Relaxed structures from a DFT study of a Si dangling bond (backed by two Si and one O) near the interface of HfO2 on Si(001)

They can include metastable forms and reference structures, such as a clean host or a free molecule. Learned potentials proposed many of the starting structures, and made any amorphous part.

A reaction's end (FH5Hf39O90Si104), relaxed in r2SCAN:
239
Lattice="10.8885 0 0 0 10.8885 0 -0.3885 -0.5417 31.6355" pbc="T T T"
O 1.308 9.356 0.185
O 1.099 3.986 0.326
Si 7.643 8.361 0.378
Si 0.128 10.483 0.413
Si 5.396 10.721 0.435
Si 2.377 2.974 0.54
Si 7.477 3.143 0.744
Si 5.863 4.927 0.717
Si 10.855 5.117 0.652
Si 2.374 8.278 0.761
Si 1.223 1.265 1.722
Si 9.324 9.442 1.701
Si 6.568 1.314 1.868
Si 3.992 4.027 1.894
Si 1.159 6.69 1.943
Si 6.7 6.765 1.891
Si 3.963 9.518 1.9
Si 9.299 4.003 1.963
Si 8.03 -0.053 3.128
Si 2.553 -0.014 3.208
Si 10.73 2.578 3.17
Si 2.619 5.392 3.244
Si 5.293 8.096 3.231
Si 10.647 8.109 3.187
Si 5.229 2.624 3.293
Si 8.044 5.452 3.313
Si 1.21 3.994 4.53
Si 1.163 9.477 4.529
Si 6.675 9.487 4.536
Si 3.887 1.29 4.644
Si 9.364 1.274 4.559
Si 6.628 4.035 4.586
Si 3.918 6.768 4.614
Si 9.396 6.778 4.656
Si 5.3 -0.071 5.929
Si 10.711 -0.07 5.932
Si 8.01 2.662 5.916
Si 10.773 5.374 5.929
Si 2.529 8.129 5.923
Si 8.002 8.144 5.949
Si 2.537 2.675 5.96
Si 5.275 5.392 5.959
Si 1.174 1.306 7.291
Si 6.647 1.305 7.297
Si 3.909 4.034 7.323
Si 9.379 4.027 7.268
Si 1.211 6.746 7.314
Si 6.644 6.771 7.291
Si 3.918 9.47 7.276
Si 9.36 9.48 7.325
Si 2.561 -0.047 8.62
Si 10.721 2.678 8.649
Si 8.025 5.405 8.614
Si 5.265 8.111 8.647
Si 7.998 -0.047 8.682
Si 5.284 2.665 8.664
Si 2.565 5.397 8.696
Si 10.72 8.106 8.667
Si 3.893 1.301 10.01
Si 9.371 1.333 10.018
Si 1.185 4.023 10.04
Si 6.668 4.064 9.978
Si 9.361 6.735 10.026
Si 3.943 6.758 10.043
Si 1.221 9.482 9.991
Si 6.607 9.47 10.024
Si -0.122 -0.025 11.34
Si 8.026 2.734 11.348
Si 5.234 -0.053 11.382
Si 2.55 2.657 11.397
Si 5.315 5.38 11.38
Si 10.728 5.392 11.408
Si 2.571 8.135 11.369
Si 7.952 8.07 11.363
Si 6.587 1.413 12.627
Si 9.36 9.48 12.586
Si 3.944 4.017 12.726
Si 1.247 6.756 12.726
Si 1.2 1.308 12.797
Si 9.37 4.045 12.797
Si 6.63 6.713 12.81
Si 3.889 9.471 12.793
Si 7.994 0.032 13.809
Si 10.696 8.137 13.958
Si 5.279 2.683 14.135
Si 2.653 5.401 14.094
Si 5.227 8.072 14.144
Si 2.551 -0.043 14.196
Si -0.119 2.713 14.17
Si 8.003 5.357 14.209
Si 6.689 9.584 15.154
Si 9.245 1.309 15.301
Si 9.474 6.757 15.411
Si 1.127 9.409 15.431
Si 1.317 4.081 15.515
Si 3.969 1.294 15.566
Si 6.601 4.012 15.61
Si 3.927 6.713 15.638
Si 8.122 8.335 16.435
Si 10.335 10.595 16.557
Si 5.559 -0.022 16.75
Si 0.344 5.857 16.712
Si 1.989 7.608 16.66
Si 7.69 2.283 16.79
Si 2.916 2.955 16.89
Si 5.146 5.197 17.103
O 9.189 9.478 17.199
O 6.644 1.097 17.33
O 6.987 7.644 17.329
O 4.033 4.012 17.569
O 10.592 0.428 18.017
H 8.393 2.828 17.977
O 5.004 9.886 17.962
H 2.167 8.036 18.066
O -0.014 5.412 18.223
O 2.35 2.316 18.283
O 5.732 5.758 18.528
Hf 5.969 8.008 19.025
Hf 9.227 10.238 19.302
O 7.709 8.999 19.399
Hf 0.993 1.403 19.461
O 1.668 10.298 19.542
O 3.903 7.894 19.572
Hf 3.672 10.006 19.705
O 10.576 2.848 19.784
O 8.574 6.163 19.836
O 8.088 0.91 19.869
O 4.332 1.065 19.923
O 5.974 3.022 20.017
Hf 10.109 4.87 19.965
Hf 3.943 3.174 20.203
O 10.109 8.752 20.301
Hf 6.825 4.966 20.429
O 2.478 4.561 20.476
O 8.501 3.787 20.647
O 5.482 9.73 20.62
O 6.511 7.139 20.734
O 10.483 0.386 20.782
Hf 6.252 0.894 20.763
O 4.813 5.066 21.043
O 2.087 1.975 21.067
Hf 3.337 6.622 21.13
Hf 8.375 7.862 21.163
Hf 9.209 2.021 21.375
O 0.345 5.294 21.533
Hf 0.855 9.592 21.479
O 1.521 7.659 21.572
O 2.949 10.085 21.637
O 7.615 9.928 21.881
O 7.309 1.951 22.163
O 4.056 2.886 22.237
Hf 1.655 3.822 22.274
O 4.416 7.677 22.324
O 9.136 6.37 22.405
O 6.901 4.981 22.474
O 5.246 0.482 22.64
O -0.228 2.838 22.558
Hf 3.201 0.887 22.742
Hf 5.69 9.129 22.749
O 10.18 8.758 22.847
O 3.038 5.434 22.923
Hf 0.158 6.784 22.992
Hf 5.033 4.536 23.218
O 7.411 7.987 23.232
O 1.069 -0.233 23.269
O 9.215 0.795 23.401
O 2.036 2.276 23.677
Hf 8.617 9.778 23.711
O 0.858 5.056 24.041
Hf 7.833 6.034 24.007
Hf 0.21 1.496 24.097
Hf 6.792 1.513 24.077
O 1.639 7.747 24.337
O 6.065 3.291 24.364
O 6.67 10.379 24.441
O 3.302 -0.226 24.492
O 5.72 6.018 24.506
O 4.962 8.626 24.744
O 9.931 6.679 24.825
Hf 2.624 5.997 24.923
O 3.676 4.238 25.099
O 8.543 4.446 25.2
Hf 1.666 9.597 25.262
O 0.262 2.88 25.547
O 5.107 1.398 25.572
O 8.88 9.647 25.699
O 0.737 0.421 25.806
O 7.991 1.529 25.764
Hf 10.508 4.82 25.755
O 7.646 7.08 25.827
Hf 4.803 10.321 25.881
Hf 5.668 7.291 26.085
Hf 4.326 3.004 26.465
O 1.402 5.675 26.507
O 3.652 6.861 26.454
Hf 9.41 7.796 26.557
O 0.367 8.712 26.739
Hf 7.777 3.313 26.824
O 3.074 9.512 26.782
O 5.909 4.185 26.899
O 6.234 9.237 27.042
Hf 8.017 -0.102 27.308
O 9.76 3.396 27.346
Hf 0.486 1.86 27.38
O 2.484 2.74 27.404
O 9.877 6.012 27.48
O 4.496 0.38 27.931
O 9.826 0.515 27.875
O 7.097 1.732 28.018
Hf 2.301 6.691 28.06
O 6.107 6.767 28.098
O 8.899 8.914 28.209
O 1.434 0.238 28.551
O 3.658 5.332 28.643
O 7.818 4.367 28.711
Hf -0.064 9.739 28.69
O 4.721 2.988 28.825
Hf 3.134 9.958 28.789
Hf 5.841 4.92 28.869
Hf 10.048 4.65 29.003
O 1.663 8.486 29.002
O 0.504 3.025 29.109
O 1.149 5.434 29.138
O 6.95 -0.415 29.188
Hf 2.473 3.674 29.25
Hf 6.394 8.507 29.169
Hf 5.642 1.197 29.285
O 4.417 8.51 29.272
O 7.507 7.366 30.482
O 10.209 10.243 30.524
O 4.478 0.01 30.675
O 2.686 2.304 30.716
O 5.469 4.868 30.805
H 7.324 2.254 30.908
O 9.772 5.074 30.924
H 2.677 5.915 31.1
H 2.676 7.191 31.148
F 2.784 4.946 31.176
O 6.106 9.014 31.595

A reaction's end (FH5Hf39O90Si104), relaxed in r2SCAN:
239
Lattice="10.8885 0 0 0 10.8885 0 -0.3885 -0.5417 31.6355" pbc="T T T"
O 1.376 9.374 0.186
O 1.209 4.139 0.284
Si 7.657 8.392 0.383
Si 0.184 10.5 0.413
Si 5.388 10.725 0.426
Si 2.423 3.065 0.547
Si 10.862 5.152 0.649
Si 7.465 3.175 0.739
Si 5.85 4.972 0.717
Si 2.397 8.238 0.746
Si 1.256 1.317 1.698
Si 9.348 9.48 1.696
Si 6.556 1.339 1.852
Si 9.313 4.009 1.948
Si 3.994 4.106 1.922
Si 6.715 6.796 1.889
Si 3.965 9.513 1.888
Si 1.127 6.732 1.961
Si 8.033 -0.021 3.116
Si 2.57 0.013 3.187
Si 10.743 2.597 3.165
Si 5.305 8.122 3.232
Si 10.638 8.15 3.206
Si 5.232 2.66 3.285
Si 2.595 5.441 3.263
Si 8.063 5.472 3.299
Si 1.209 4.016 4.537
Si 1.172 9.517 4.525
Si 6.685 9.513 4.533
Si 3.892 1.317 4.634
Si 9.369 1.296 4.553
Si 6.64 4.063 4.578
Si 3.923 6.802 4.618
Si 9.394 6.802 4.661
Si 5.308 -0.044 5.923
Si 10.714 -0.044 5.932
Si 8.017 2.687 5.911
Si 10.772 5.398 5.933
Si 2.534 8.164 5.923
Si 2.54 2.693 5.959
Si 5.278 5.414 5.953
Si 8.001 8.166 5.953
Si 1.176 1.328 7.293
Si 6.654 1.328 7.294
Si 9.381 4.049 7.271
Si 3.914 4.053 7.318
Si 1.216 6.772 7.311
Si 6.643 6.793 7.292
Si 3.924 9.499 7.276
Si 9.365 9.5 7.324
Si 2.563 -0.026 8.622
Si 8.024 5.425 8.615
Si 5.265 8.133 8.647
Si 8.002 -0.028 8.68
Si 5.288 2.684 8.662
Si 10.723 2.699 8.651
Si 2.568 5.417 8.691
Si 10.724 8.125 8.668
Si 3.896 1.32 10.011
Si 9.373 1.35 10.018
Si 1.189 4.043 10.039
Si 6.669 4.081 9.979
Si 3.945 6.776 10.043
Si 9.363 6.752 10.026
Si 1.224 9.5 9.992
Si 6.61 9.489 10.024
Si -0.121 -0.009 11.341
Si 8.026 2.748 11.349
Si 5.234 -0.038 11.383
Si 2.552 2.674 11.398
Si 5.315 5.395 11.381
Si 10.729 5.407 11.408
Si 2.571 8.149 11.37
Si 7.953 8.086 11.364
Si 6.588 1.426 12.629
Si 9.362 9.493 12.588
Si 3.945 4.032 12.729
Si 1.248 6.769 12.728
Si 1.202 1.322 12.798
Si 9.372 4.057 12.798
Si 6.632 6.726 12.811
Si 3.89 9.484 12.793
Si 7.994 0.043 13.81
Si 10.695 8.146 13.961
Si 5.278 2.693 14.137
Si 2.652 5.412 14.098
Si 5.226 8.082 14.145
Si 2.55 -0.032 14.196
Si -0.12 2.724 14.173
Si 8.003 5.367 14.21
Si 6.689 9.592 15.154
Si 9.244 1.319 15.304
Si 9.475 6.764 15.415
Si 1.126 9.418 15.432
Si 1.317 4.09 15.52
Si 3.968 1.302 15.568
Si 6.601 4.02 15.612
Si 3.928 6.723 15.642
Si 8.118 8.339 16.436
Si 10.332 10.6 16.558
Si 0.344 5.865 16.722
Si 1.989 7.618 16.663
Si 5.557 -0.018 16.751
Si 7.687 2.289 16.794
Si 2.916 2.96 16.894
Si 5.147 5.201 17.107
O 9.185 9.483 17.199
O 6.641 1.103 17.332
O 6.981 7.646 17.328
O 4.033 4.017 17.572
O 10.589 0.429 18.019
H 8.388 2.834 17.982
O 5.003 9.886 17.96
H 2.168 8.052 18.067
O -0.011 5.417 18.233
O 2.352 2.321 18.289
O 5.735 5.756 18.533
Hf 5.971 8 19.031
Hf 9.227 10.231 19.303
O 7.713 8.986 19.401
Hf 0.992 1.398 19.461
O 1.667 10.293 19.537
O 3.903 7.884 19.574
Hf 3.67 9.996 19.7
O 10.572 2.841 19.782
O 8.575 6.153 19.841
O 8.084 0.9 19.872
O 4.327 1.058 19.926
O 5.97 3.014 20.02
Hf 10.112 4.861 19.972
Hf 3.939 3.166 20.204
O 10.111 8.743 20.3
Hf 6.824 4.956 20.436
O 2.477 4.555 20.483
O 5.483 9.721 20.615
O 8.5 3.778 20.653
O 6.514 7.13 20.741
O 10.482 0.378 20.78
Hf 6.246 0.888 20.762
O 4.811 5.058 21.049
O 2.084 1.967 21.069
Hf 3.333 6.614 21.135
Hf 8.38 7.849 21.165
Hf 9.206 2.01 21.376
O 0.347 5.282 21.545
Hf 0.855 9.581 21.475
O 1.519 7.648 21.579
O 2.948 10.07 21.631
O 7.616 9.908 21.879
O 7.304 1.942 22.167
O 4.049 2.879 22.239
Hf 1.661 3.812 22.285
O 4.417 7.667 22.323
O 9.138 6.354 22.411
O 6.898 4.958 22.484
O 5.242 0.469 22.636
O -0.227 2.829 22.555
Hf 3.196 0.87 22.74
Hf 5.694 9.114 22.746
O 10.182 8.742 22.847
O 3.035 5.433 22.936
Hf 0.161 6.77 23
Hf 5.021 4.529 23.221
O 7.414 7.971 23.237
O 1.069 -0.242 23.257
O 9.217 0.778 23.388
O 2.037 2.261 23.681
Hf 8.618 9.763 23.708
Hf 7.833 6.016 24.01
Hf 0.206 1.484 24.086
Hf 6.783 1.495 24.077
O 0.863 5.044 24.06
O 1.638 7.729 24.349
O 6.03 3.267 24.385
O 6.667 10.36 24.433
O 3.297 -0.251 24.485
O 5.718 6.001 24.51
O 4.96 8.594 24.747
O 9.932 6.662 24.834
Hf 2.62 5.989 24.955
O 3.668 4.232 25.098
O 8.549 4.427 25.2
Hf 1.657 9.578 25.266
O 0.25 2.86 25.544
O 5.114 1.358 25.563
O 7.996 1.516 25.749
O 8.869 9.619 25.692
O 0.719 0.398 25.791
Hf 10.515 4.803 25.765
O 7.644 7.049 25.834
Hf 4.793 10.289 25.876
Hf 5.667 7.264 26.095
Hf 4.358 2.985 26.43
O 1.409 5.658 26.548
O 3.657 6.833 26.5
Hf 9.404 7.772 26.562
O 0.342 8.709 26.739
Hf 7.781 3.294 26.821
O 3.064 9.495 26.772
O 5.921 4.187 26.889
O 6.232 9.211 27.037
Hf 8.008 -0.128 27.294
O 9.759 3.368 27.35
Hf 0.465 1.813 27.365
O 2.491 2.687 27.357
O 9.879 5.984 27.497
O 4.496 0.347 27.92
O 9.817 0.478 27.87
O 7.091 1.709 27.998
Hf 2.329 6.653 28.134
O 6.117 6.738 28.111
O 8.861 8.904 28.199
O 1.423 0.207 28.546
O 7.817 4.329 28.722
O 3.665 5.274 28.684
Hf -0.075 9.698 28.705
O 4.726 2.954 28.766
Hf 3.13 9.934 28.783
Hf 5.848 4.891 28.87
Hf 10.063 4.606 29.009
O 1.67 8.468 28.983
O 0.51 2.96 29.099
O 6.945 -0.427 29.182
Hf 2.483 3.615 29.168
O 1.172 5.353 29.171
O 4.425 8.495 29.245
Hf 6.399 8.493 29.162
Hf 5.637 1.173 29.269
H 9.843 7.592 29.986
H -0.307 7.48 30.051
O 7.527 7.378 30.492
O 10.242 10.272 30.534
O 4.458 -0.001 30.662
O 2.777 2.414 30.741
O 5.395 4.856 30.795
H 7.298 2.293 30.899
O 9.736 5.034 30.92
F 2.697 6.935 31.138
O 6.115 9.031 31.587

A reaction's end (FH5Hf39O90Si104), relaxed in r2SCAN:
239
Lattice="10.8885 0 0 0 10.8885 0 -0.3885 -0.5417 31.6355" pbc="T T T"
O 1.399 9.389 0.203
O 6.61 9.69 0.173
O 1.238 4.202 0.32
Si 0.184 10.491 0.418
Si 7.68 8.439 0.458
Si 2.414 3.08 0.592
Si 5.546 10.875 0.608
Si 5.857 4.97 0.698
Si 0.007 5.232 0.656
Si 7.51 3.209 0.792
Si 2.389 8.354 0.976
Si 1.231 1.345 1.718
Si 9.383 9.499 1.763
Si 4.013 4.123 1.944
Si 6.697 6.814 1.893
Si 6.662 1.435 2.045
Si 9.341 4.089 1.97
Si 4.018 9.643 1.972
Si 1.119 6.775 2.068
Si 8.107 0.012 3.216
Si 2.566 0.088 3.245
Si 10.747 2.649 3.191
Si 2.626 5.467 3.303
Si 8.058 5.521 3.325
Si 5.319 8.163 3.265
Si 10.64 8.192 3.3
Si 5.249 2.734 3.374
Si 9.416 1.349 4.625
Si 1.224 4.051 4.569
Si 6.659 4.129 4.643
Si 6.706 9.544 4.577
Si 1.192 9.567 4.584
Si 3.895 1.378 4.691
Si 3.942 6.846 4.656
Si 9.375 6.84 4.715
Si 5.314 -0.008 5.952
Si 10.746 0.005 5.996
Si 2.545 2.744 6.013
Si 8.029 2.727 5.956
Si 10.775 5.432 5.959
Si 5.294 5.472 6.007
Si 2.549 8.2 5.963
Si 8.002 8.206 6.012
Si 6.66 1.363 7.324
Si 9.394 4.086 7.309
Si 1.22 6.807 7.338
Si 3.938 9.535 7.311
Si 1.198 1.372 7.351
Si 3.925 4.101 7.358
Si 6.65 6.839 7.351
Si 9.377 9.543 7.362
Si 2.58 0.007 8.661
Si 8.005 0.008 8.712
Si 5.294 2.719 8.691
Si 10.73 2.735 8.69
Si 2.571 5.457 8.723
Si 8.034 5.459 8.651
Si 5.269 8.174 8.691
Si 10.73 8.159 8.697
Si 3.908 1.354 10.043
Si 9.377 1.383 10.046
Si 6.677 4.112 10.004
Si 1.232 9.531 10.016
Si 1.196 4.078 10.069
Si 3.947 6.811 10.073
Si 9.371 6.786 10.056
Si 6.618 9.525 10.057
Si -0.117 0.019 11.359
Si 5.24 -0.007 11.411
Si 2.556 2.704 11.422
Si 8.029 2.777 11.371
Si 5.318 5.423 11.399
Si 10.733 5.437 11.434
Si 7.956 8.114 11.388
Si 2.572 8.179 11.395
Si 6.591 1.456 12.648
Si 9.367 9.521 12.603
Si 3.95 4.059 12.746
Si 1.252 6.795 12.747
Si 1.203 1.348 12.813
Si 9.374 4.083 12.815
Si 6.632 6.751 12.828
Si 3.892 9.511 12.811
Si 7.995 0.069 13.819
Si 10.695 8.169 13.97
Si 2.655 5.436 14.111
Si 2.548 -0.009 14.207
Si -0.122 2.745 14.185
Si 5.278 2.716 14.15
Si 8 5.385 14.221
Si 5.223 8.103 14.158
Si 6.689 9.613 15.153
Si 9.24 1.341 15.314
Si 9.474 6.78 15.414
Si 1.129 9.435 15.437
Si 1.319 4.108 15.523
Si 3.968 1.321 15.573
Si 6.602 4.035 15.623
Si 3.927 6.745 15.656
Si 8.109 8.346 16.427
Si 10.325 -0.28 16.544
Si 5.553 -0.005 16.748
Si 0.343 5.882 16.714
Si 1.984 7.635 16.669
Si 7.681 2.302 16.807
Si 2.912 2.974 16.894
Si 5.142 5.213 17.104
O 9.18 9.488 17.186
O 6.632 1.116 17.339
O 6.968 7.65 17.31
O 4.028 4.029 17.58
O 4.994 9.888 17.945
O 10.579 0.431 18.007
H 8.379 2.845 17.997
H 2.143 8.066 18.075
O -0.019 5.423 18.218
O 2.355 2.327 18.289
O 5.736 5.764 18.528
Hf 5.964 7.999 19.02
Hf 9.223 10.213 19.282
Hf 0.981 1.385 19.438
O 7.709 8.973 19.385
O 3.892 7.87 19.549
O 1.651 10.275 19.511
Hf 3.655 9.979 19.675
O 8.072 0.874 19.845
O 10.56 2.828 19.754
O 8.552 6.144 19.815
O 4.304 1.043 19.907
Hf 10.086 4.848 19.938
O 5.953 2.998 19.985
Hf 3.921 3.154 20.161
O 10.104 8.72 20.274
O 2.456 4.539 20.448
Hf 6.808 4.951 20.404
O 8.478 3.761 20.613
O 5.47 9.708 20.587
Hf 6.228 0.878 20.727
O 6.499 7.136 20.739
O 10.474 0.36 20.759
O 2.068 1.949 21.044
O 4.791 5.042 21.008
Hf 3.311 6.589 21.096
Hf 8.372 7.837 21.156
Hf 9.19 1.996 21.338
Hf 0.842 9.55 21.44
O 0.321 5.259 21.506
O 1.497 7.62 21.543
O 2.935 10.054 21.606
O 7.599 9.864 21.867
O 7.298 1.919 22.121
O 4.038 2.861 22.201
Hf 1.635 3.784 22.244
O 4.387 7.642 22.297
O 6.878 4.972 22.441
O 9.108 6.326 22.391
O -0.25 2.803 22.527
O 5.243 0.455 22.608
Hf 3.201 0.864 22.7
Hf 5.677 9.074 22.719
O 10.148 8.709 22.817
O 3.013 5.399 22.892
Hf 0.129 6.733 22.966
O 1.048 -0.301 23.238
Hf 5.014 4.505 23.183
O 7.397 7.947 23.256
O 9.194 0.75 23.361
O 2.014 2.231 23.638
Hf 8.597 9.735 23.694
Hf 0.191 1.44 24.041
Hf 6.781 1.492 24.037
O 0.834 4.996 24.008
Hf 7.801 5.979 24.002
O 6.095 3.276 24.28
O 1.607 7.682 24.297
O 6.636 10.358 24.433
O 3.29 -0.241 24.451
O 5.686 5.987 24.484
O 4.949 8.589 24.707
O 9.902 6.606 24.806
Hf 2.6 5.936 24.886
O 3.666 4.189 25.064
O 8.527 4.376 25.166
Hf 1.639 9.54 25.183
O 0.223 2.799 25.508
O 5.098 1.423 25.562
O 0.686 0.342 25.747
O 7.993 1.466 25.718
Hf 10.478 4.732 25.72
O 8.841 9.545 25.673
Hf 4.819 10.324 25.812
O 7.613 6.966 25.872
Hf 5.632 7.26 26.067
O 3.605 6.829 26.426
Hf 4.266 3.007 26.505
O 1.375 5.555 26.463
Hf 9.404 7.711 26.532
O 0.332 8.673 26.676
O 3.081 9.425 26.657
Hf 7.761 3.228 26.799
O 5.932 4.115 26.857
O 6.225 9.181 26.998
Hf 7.999 -0.166 27.257
Hf 0.416 1.74 27.321
O 9.741 3.325 27.32
O 2.421 2.487 27.355
O 9.918 5.929 27.496
O 4.481 0.299 27.878
O 9.818 0.376 27.85
O 7.153 1.664 27.996
Hf 2.302 6.461 28.026
O 5.935 6.722 28.134
O 3.615 4.862 28.16
O 8.887 8.782 28.203
O 1.402 0.124 28.535
Hf 3.071 9.846 28.59
O 7.795 4.321 28.71
Hf -0.092 9.611 28.681
O 4.765 2.839 28.802
Hf 5.803 4.814 28.826
O 1.687 8.325 28.892
Hf 10.035 4.55 28.999
O 7.038 -0.477 29.132
O 0.441 2.859 29.088
Hf 2.423 3.451 29.148
Hf 6.45 8.476 29.135
O 1.224 5.212 29.18
Hf 5.656 1.074 29.254
O 4.572 8.881 29.459
F 3.602 6.611 29.816
O 10.229 10.152 30.52
H 3.213 6.99 30.644
O 7.476 7.423 30.556
O 2.724 2.354 30.779
O 5.326 4.789 30.757
O 4.777 0.324 30.93
O 9.806 5.109 30.899
H 7.367 2.249 30.985
H 2.626 6.891 31.613

A reaction's end (FH5Hf39O90Si104), relaxed in r2SCAN:
239
Lattice="10.8885 0 0 0 10.8885 0 -0.3885 -0.5417 31.6355" pbc="T T T"
O 1.275 9.398 0.196
O 1.244 4.158 0.269
H 4.288 6.729 0.313
Si 7.65 8.358 0.37
Si 0.107 10.534 0.404
Si 5.394 10.713 0.43
Si 2.436 3.055 0.535
Si 0 5.16 0.646
Si 7.531 3.1 0.743
Si 5.928 4.88 0.742
Si 2.322 8.262 0.669
H 4.207 6.627 1.047
Si 1.247 1.317 1.684
Si 9.323 9.461 1.697
Si 3.942 9.48 1.836
Si 6.578 1.297 1.869
Si 4.035 4.044 1.928
Si 9.353 3.991 1.944
Si 6.757 6.743 1.899
Si 1.157 6.724 1.954
Si 8.036 -0.055 3.137
Si 2.569 -0.009 3.156
Si 10.765 2.585 3.173
Si 2.627 5.412 3.247
Si 5.311 8.096 3.201
Si 10.651 8.137 3.192
Si 5.255 2.613 3.301
Si 8.105 5.442 3.308
Si 1.231 4.004 4.535
Si 1.18 9.505 4.513
Si 6.678 9.481 4.532
Si 3.896 1.277 4.628
Si 9.383 1.279 4.553
Si 6.66 4.04 4.576
Si 3.94 6.783 4.606
Si 9.421 6.787 4.662
Si 5.309 -0.074 5.925
Si 10.726 -0.061 5.93
Si 8.031 2.666 5.913
Si 5.295 5.396 5.945
Si 10.794 5.383 5.935
Si 2.543 8.145 5.909
Si 8.009 8.142 5.947
Si 2.556 2.671 5.953
Si 1.186 1.313 7.291
Si 6.66 1.307 7.289
Si 3.928 4.035 7.311
Si 9.394 4.033 7.268
Si 1.232 6.758 7.31
Si 6.654 6.772 7.292
Si 3.927 9.474 7.276
Si 9.371 9.483 7.316
Si 2.57 -0.043 8.62
Si 10.733 2.683 8.65
Si 8.035 5.407 8.614
Si 5.274 8.113 8.646
Si 8.009 -0.046 8.677
Si 5.298 2.667 8.658
Si 2.582 5.4 8.688
Si 10.731 8.11 8.663
Si 3.903 1.305 10.008
Si 9.379 1.336 10.015
Si 1.198 4.03 10.036
Si 6.677 4.065 9.977
Si 9.37 6.739 10.023
Si 3.953 6.759 10.043
Si 1.228 9.487 9.99
Si 6.616 9.474 10.021
Si -0.116 -0.022 11.34
Si 8.032 2.734 11.348
Si 5.24 -0.051 11.381
Si 2.558 2.661 11.396
Si 5.322 5.38 11.381
Si 10.735 5.395 11.406
Si 2.576 8.136 11.368
Si 7.96 8.072 11.361
Si 6.591 1.415 12.628
Si 9.365 9.482 12.587
Si 3.949 4.02 12.728
Si 1.251 6.759 12.728
Si 1.206 1.311 12.796
Si 9.376 4.047 12.796
Si 6.636 6.715 12.81
Si 3.893 9.473 12.791
Si 7.995 0.031 13.809
Si 10.697 8.138 13.961
Si 5.281 2.684 14.137
Si 2.654 5.402 14.096
Si 5.229 8.071 14.143
Si 2.552 -0.042 14.196
Si -0.117 2.714 14.171
Si 8.006 5.357 14.21
Si 6.688 9.584 15.155
Si 9.245 1.31 15.301
Si 9.473 6.759 15.415
Si 1.126 9.411 15.435
Si 1.315 4.085 15.518
Si 3.968 1.297 15.569
Si 6.601 4.014 15.614
Si 3.928 6.715 15.64
Si 8.116 8.334 16.439
Si 10.329 10.594 16.56
Si 0.341 5.86 16.721
Si 1.988 7.61 16.662
Si 5.556 -0.022 16.751
Si 7.69 2.282 16.791
Si 2.912 2.957 16.893
Si 5.144 5.198 17.108
O 9.182 9.478 17.202
O 6.644 1.095 17.331
O 6.98 7.645 17.334
O 4.03 4.013 17.573
O 10.578 0.431 18.019
H 8.393 2.824 17.98
O 4.998 9.887 17.962
H 2.17 8.04 18.066
O -0.02 5.418 18.232
O 2.341 2.324 18.287
O 5.726 5.758 18.535
Hf 5.959 8.007 19.031
Hf 9.213 10.24 19.305
O 7.697 8.998 19.404
Hf 0.978 1.408 19.461
O 1.654 10.301 19.537
O 3.892 7.895 19.575
Hf 3.659 10.007 19.702
O 10.556 2.849 19.778
O 8.565 6.163 19.846
O 8.071 0.909 19.877
O 4.315 1.069 19.924
O 5.957 3.024 20.027
Hf 10.1 4.87 19.974
Hf 3.924 3.179 20.203
O 10.094 8.755 20.306
Hf 6.811 4.966 20.442
O 2.462 4.569 20.483
O 5.468 9.733 20.621
O 8.487 3.789 20.656
O 6.5 7.138 20.742
O 10.469 0.389 20.78
Hf 6.232 0.901 20.767
O 4.796 5.072 21.05
O 2.07 1.981 21.067
Hf 3.316 6.627 21.136
Hf 8.364 7.86 21.17
Hf 9.191 2.021 21.378
O 0.332 5.295 21.548
Hf 0.841 9.594 21.475
O 1.502 7.661 21.577
O 2.934 10.082 21.63
O 7.598 9.922 21.886
O 7.29 1.956 22.174
O 4.03 2.897 22.239
Hf 1.65 3.829 22.288
O 4.403 7.679 22.324
O 9.122 6.37 22.418
O -0.239 2.845 22.55
O 6.882 4.965 22.492
O 5.225 0.488 22.634
Hf 3.181 0.886 22.737
Hf 5.675 9.127 22.752
O 3.018 5.452 22.938
O 10.167 8.76 22.857
Hf 0.146 6.784 23.004
Hf 4.999 4.55 23.223
O 7.396 7.984 23.242
O 1.056 -0.226 23.257
O 9.205 0.789 23.391
O 2.024 2.277 23.68
Hf 8.6 9.777 23.712
Hf 7.816 6.03 24.017
Hf 0.19 1.505 24.083
Hf 6.756 1.509 24.082
O 0.851 5.066 24.067
O 1.627 7.747 24.342
O 5.985 3.275 24.399
O 6.635 10.373 24.435
O 3.289 -0.24 24.475
O 5.704 6.012 24.515
O 9.915 6.681 24.839
O 4.941 8.592 24.753
Hf 2.606 6.017 24.969
O 3.647 4.259 25.098
O 8.532 4.443 25.205
Hf 1.63 9.601 25.246
O 0.23 2.89 25.53
O 5.097 1.361 25.573
O 8.817 9.633 25.701
O 0.713 0.432 25.786
O 7.97 1.532 25.751
Hf 10.502 4.833 25.771
O 7.628 7.058 25.846
Hf 4.775 10.291 25.872
Hf 5.653 7.268 26.108
Hf 4.356 3.006 26.415
O 3.645 6.836 26.53
O 1.394 5.695 26.558
Hf 9.388 7.792 26.571
O 0.303 8.761 26.694
Hf 7.774 3.307 26.826
O 3.035 9.506 26.759
O 5.917 4.208 26.892
O 6.201 9.207 27.05
Hf 7.982 -0.115 27.3
O 2.476 2.72 27.341
O 9.753 3.397 27.345
Hf 0.453 1.85 27.35
O 9.864 6.011 27.511
O 9.792 0.521 27.846
O 4.474 0.346 27.922
O 7.076 1.721 28.006
O 6.089 6.744 28.129
Hf 2.32 6.67 28.171
O 8.875 8.92 28.215
O 1.411 0.255 28.539
O 4.707 2.962 28.742
O 7.812 4.334 28.73
Hf -0.103 9.758 28.678
O 3.656 5.295 28.751
Hf 3.088 9.948 28.754
Hf 5.84 4.889 28.883
O 1.593 8.51 28.935
Hf 10.048 4.624 29.015
O 0.491 2.966 29.103
O 1.154 5.346 29.148
O 6.918 -0.427 29.178
Hf 2.467 3.617 29.163
Hf 6.347 8.496 29.18
Hf 5.613 1.179 29.267
O 4.362 8.491 29.251
O 7.492 7.352 30.474
O 10.182 10.282 30.514
O 4.476 0.012 30.677
O 2.78 2.402 30.725
O 5.452 4.772 30.82
H 7.372 2.208 30.91
O 9.764 5.086 30.927
F 2.425 7.067 30.906
O 6.099 9.001 31.576
